Simulation summary

With r2SCAN, we obtain for double perovskite La2CoMnO6(010) surface (P21/c, no. 14) (8.1 Å film) a CBM depth below vacuum of 4.45 eV.
Calculations on a freestanding sheet of hexagonal WTe2 (P-6m2, no. 187) (2 layers) with LDA+SOC yield a CBM depth below vacuum of 3.97 eV.
Calculations on a sheet of Hf2SSe3 (Pmn21) (3 layers) with mTASK (remark: doubtful) yield a CBM depth below vacuum of 4.46 eV.
Calculations on orthorhombic ordered In0.4Ga0.6As0.4Sb0.6(010) surface (Imm2, no. 44) (8.6 Å film) with r2SCAN yield a CBM depth below vacuum of 4.08 eV.
With HSEsol, we obtain for V_C[0] in a sheet of CoC4N2H4Cl2 (26-atom cell) (remark: doubtful) a CBM depth below vacuum of 4.13 eV.
With PBEsol, we obtain for the (11-20) surface of NaMgCuF6 (P312) (5.1 Å film) a CBM depth below vacuum of 7.57 eV.
With HISS, we obtain for a freestanding sheet of monoclinic Ta2W2MoS10 (Cm, no. 8) (2 layers) (remark: doubtful) a CBM depth below vacuum of 5.78 eV.
Calculations on orthorhombic Na5InO4(010) surface (Pmmn, no. 59) (7.6 Å film) with HSE06 yield a CBM depth below vacuum of 1.80 eV.
Calculations on Te_Se[0] (site 2 of 5) in a sheet of In5GaTeSe5 (36-atom cell) with HSE06 yield a CBM depth below vacuum of 3.89 eV.
Calculations on monoclinic BaTeSe2(001) surface (C2/c, no. 15) (14.4 Å film) with PBEsol yield a CBM depth below vacuum of 4.35 eV.
Calculations on orthorhombic CaSn2Te3(001) surface (Immm, no. 71) (13.4 Å film) with r2SCAN+SOC yield a CBM depth below vacuum of 4.53 eV.
Calculations on trigonal YbAl2Ge2(0001) surface (P-3m1, no. 164) (6.7 Å film) with HSE12s+SOC (remark: doubtful) yield a CBM depth below vacuum of 3.88 eV.
With r2SCAN+SOC, we obtain for rhombohedral RbCeSe2(11-20) surface (R-3m, no. 166) (4.3 Å film) a CBM depth below vacuum of 2.60 eV.
With r2SCAN, we obtain for tetragonal SrCaGe(100) surface (P4/nmm, no. 129) (22.0 Å film) a CBM depth below vacuum of 2.42 eV.
With SCAN+rVV10, we obtain for a freestanding sheet of orthorhombic SiTe (Cmc21, no. 36) (2 layers) a CBM depth below vacuum of 3.89 eV.
With r2SCAN, we obtain for monoclinic AgBS2(100) surface (P21, no. 4) (13.0 Å film) (remark: doubtful: this method may have relaxed the cell to another structure than the given one) a CBM depth below vacuum of 3.78 eV.
Calculations on trigonal CsInVCl6(11-20) surface (P312, no. 149) (6.5 Å film) with r2SCAN (remark: not the ground state) yield a CBM depth below vacuum of 3.71 eV.
Calculations on a freestanding sheet of monoclinic N2SI2 (P21/c, no. 14) (2 layers) with rev-vdW-DF2 yield a CBM depth below vacuum of 4.18 eV.
With r2SCAN+D3(BJ), we obtain for a freestanding sheet of rhombohedral WSTe (R3m, no. 160) (4 layers) (remark: doubtful) a CBM depth below vacuum of 3.11 eV.
With vdW-DF-cx, we obtain for tetragonal ordered Rb0.8K0.2I(110) surface (I4/mmm, no. 139) (14.5 Å film) a CBM depth below vacuum of 1.90 eV.
Calculations on monoclinic ordered Sn0.75Ge0.25Se(010) surface (P2/c, no. 13) (16.6 Å film) with r2SCAN yield a CBM depth below vacuum of 3.99 eV.
Calculations on trigonal K3Cl2I(11-20) surface (P-3m1, no. 164) (9.2 Å film) with N12-SX yield a CBM depth below vacuum of 1.35 eV.
Calculations on a freestanding sheet of monoclinic MnSn2O2Cl2 (C2/m, no. 12) (2 layers) with HSE06 (remark: not the ground state) yield a CBM depth below vacuum of 3.25 eV.
Calculations on a freestanding sheet of monoclinic Al2Te5 (C2/m, no. 12) (1 layer) with HSE06+D3 yield a CBM depth below vacuum of 3.40 eV.
With r2SCAN+D3(BJ)-ATM, we obtain for tetragonal Ba3In2O4S2(101) surface (I4/mmm, no. 139) (8.4 Å film) a CBM depth below vacuum of 3.78 eV.
Calculations on the (010) surface of HgTl2SnI4 (C2/m) (11.6 Å film) with PBEsol yield a CBM depth below vacuum of 3.79 eV.
With mTASK, we obtain for orthorhombic ordered AlP0.5As0.5(100) surface (Pca21, no. 29) (13.6 Å film) a CBM depth below vacuum of 3.43 eV.
Calculations on the (11-20) surface of SrBeSbH (P3m1) (4.2 Å film) with HISS+SOC yield a CBM depth below vacuum of 2.59 eV.
Calculations on a freestanding sheet of rhombohedral GeSb2Te4 (R3m, no. 160) (1 layer) with HSE06 (remark: doubtful) yield a CBM depth below vacuum of 4.75 eV.
With HSEsol, we obtain for perite PbBiO2Cl(110) surface (5.1 Å film) a CBM depth below vacuum of 2.20 eV.
With HSE06, we obtain for monoclinic YS2(001) surface (P21/c, no. 14) (3.9 Å film) a CBM depth below vacuum of 3.35 eV.
Calculations on hexagonal ordered Sn0.5Ge0.5(0001) surface (P63/mmc, no. 194) (21.2 Å film, hydrogen-capped) with r2SCAN yield a CBM depth below vacuum of 4.43 eV.